Simulation summary

hydrogen-free a-SiOC containing 9 at.% carbon (Si42C10O64 cell), reaction Si-C + NH3 → Si-NH2 + H-C of one molecule with one Si-C bond, Si–C 1.97 Å, one bond taken as typical, target Si linked to 3 O and 1 C, outgoing C linked to 4 Si at 100°/110°/111° to the bond
functional: r2SCAN on r2SCAN+rVV10 geometries
remark: barely checked against measurements; the glass is a bond-switching model; other bonds change too; probably about 0.2 eV too low, to judge by coupled cluster on molecules; includes the molecule's move from another atom, where it may react more easily
barrier to reaction from the molecule's energetically most favourable state beside the bond: 1.91 eV

α-cristobalite SiO2(101) with 4.9 Q3 silanols (single Si-OH) per nm², reaction O-H* + SiMe3Cl + NMe3 → O-SiMe3* + NMe3·HCl (first ligand exchange), 1.63 nm² surface cell
functional: RPBE//r2SCAN+rVV10
remark: r2SCAN+rVV10 missed its lab check on barriers; a lower path may exist; the relay never takes the proton
energy barrier measured from the adsorbed state: 1.33 eV
saddle-point energy relative to the separated reactants: 1.14 eV
reverse activation energy from the adsorbed products: 0.94 eV

otherwise hydrogen-terminated Si(001) 2x1 surface, reaction AsH3(g) → AsH2* + H* (dissociative adsorption) at the two atoms of one dimer (bare Si and bare Si), 2.36 nm² surface cell
functional: rev-vdW-DF2//r2SCAN+rVV10
remark: r2SCAN+rVV10 missed its lab check on barriers
energy barrier measured from the adsorbed state: 0.46 eV
saddle-point energy relative to the separated reactants: -0.25 eV
reverse activation barrier E_a(rev): 2.16 eV

otherwise hydrogen-terminated Si(001) 2x1 surface, reaction H* + Cl* → HCl(g) (recombinative desorption) at the two atoms of one dimer (Si-H and Ge-Cl), 2.36 nm² surface cell
functional: HSE06-D3(BJ)//r2SCAN+rVV10 with a CCSD(T) cluster correction
remark: r2SCAN+rVV10 missed its lab check on barriers; no saddle was found
forward activation energy: 2.46 eV

4H-SiC(0001), with one OH on each top Si atom, reaction O-H* + Hf(NMe2)4 → O-Hf(NMe2)3* + HNMe2 (first ligand exchange), 0.98 nm² surface cell
functional: rev-vdW-DF2//r2SCAN+rVV10
remark: r2SCAN+rVV10 missed its lab check on barriers; a barrierless path may exist; a lower path may exist; on the hexagonally stacked one of this polytype's two terraces
energy barrier measured from the adsorbed state: 0.18 eV
saddle-point energy relative to the separated reactants: -0.50 eV

a-Al2O3 slab with 7.2 surface OH per nm², reaction C3H7Cl2OSi* + H* → C3H8Cl2OSi at a full inhibitor layer of trichloro(propyl)silane (bound by Si(nPr)Cl3 + H* → SiC3H7Cl2* + HCl; 2.7 per nm²), 1.11 nm² supercell
functional: r2SCAN+rVV10
remark: this method missed its lab check on layers' densities and losses; one patch of a glass that a learned potential made; the slab has a lower form
barrier height: 0.75 eV
reaction energy to the adsorbed products: 0.74 eV
reaction energy after desorption of the gaseous product: 1.77 eV
desorption energy of the gaseous by-product: 1.03 eV

a-Si3N4 (F: 4.3 nm⁻², NH: 4.3 nm⁻²), reaction F* + Hf(NMe2)4 → NMe2* + HfF(NMe2)3 (Hf(NMe2)4 = tetrakis(dimethylamido)hafnium), 1.16 nm² supercell
functional: HSE06-D3(BJ)//r2SCAN+rVV10
remark: r2SCAN+rVV10 missed its lab check on barriers; its edge-sharing tetrahedra may be unusually reactive; one patch of a glass that a learned potential made; the slab has a lower form
reaction barrier from the adsorbed state: 1.04 eV
E_TS − E(separated reactants): -0.46 eV

dimer-reconstructed Ge(100)-(2×1) surface with each dimer atom capped by one Cl, etch step (*Ge)GeCl3 → *GeCl + GeCl2(g) (GeCl2 leaving; once the site has reacted with 2 Cl2), 1.28 nm² surface cell
functional: RPBE//r2SCAN+rVV10
remark: r2SCAN+rVV10 missed its lab check on barriers; includes the strain of a crowded layer
barrier height: 0.34 eV
reverse activation energy from the adsorbed products: 1.05 eV

bare TiN(100) surface, reaction benzaldehyde → C7H6O* (in which its C bonds to the surface's N), 1.16 nm² supercell
functional: r2SCAN+rVV10
remark: this method missed its lab check on barriers
reaction barrier from the adsorbed state: 1.13 eV
E_TS − E(separated reactants): -1.21 eV

chlorinated monoclinic HfO2(-111), with 9.2 Cl per nm², ligand transfer Cl* + Hhfac → hfac* + HCl, which hands hfac to a top Hf atom (originally bonded to 4 O and 3 Cl), 1.31 nm² cell
functional: ωB97M-V//r2SCAN+rVV10
remark: r2SCAN+rVV10 missed its lab check on barriers; a lower path may exist; includes the strain of a crowded layer; the saddle may be that of another motion
energy barrier from the adsorbed state: 1.43 eV
transition-state energy vs. reactants at infinite separation: 0.84 eV
overall barrier including desorption (largest rise from any state to a later one): 1.43 eV